We ran HSE on wurtzite MgS in P63mc and found that its computed band gap is 4.5 eV.